Calculated properties

With RPBE//rev-vdW-DF2, we obtain for HCOOH* → CHOH* + O* on Ru(10-11) a transition-state energy relative to the adsorbed reactant of 0.46 eV and an ETS − E(gas-phase reactant) of 0.45 eV.

With optB88-vdW//rev-vdW-DF2, we obtain for BNB* → BN* + B* on Mo(110) (remark: the same calculation in rev-vdW-DF2 missed its lab check) a transition-state energy relative to the adsorbed reactant of 1.19 eV.

Calculations on Al(N(CH3)2)(Me-amd) dissociation to Al(N(CH3)2) + Me-amd on Al3Sc(111) (Al/Sc-terminated, all species adsorbed) (Me-amd: N,N'-dimethylacetamidinate) with r2SCAN+rVV10//rev-vdW-DF2 (remark: the same calculation in rev-vdW-DF2 missed its lab check; DFT didn't follow the whole path) yield a transition-state energy relative to the adsorbed reactant of 1.15 eV.

With RPBE//rev-vdW-DF2, we obtain for the formation of 2 N* from surface-bound N2 on the (111) facet of Rh with NH already adsorbed at an areal density of 7.9 nm⁻² (supercell area of 1.01 nm²) (remark: the layer rearranges into a higher form than its reference, and a lower one may exist; the reactant is unbound in this method, so this means little) a transition-state energy relative to the adsorbed reactant of 3.84 eV.